Calculated properties

When In4Ni4BiSb3 (P-43m) is calculated with LAK (remark: doubtful: it includes the strain energy of another functional's geometry), the energy of mixing from InNiSb and InNiBi in the F-43m structure is 2.711 meV/atom.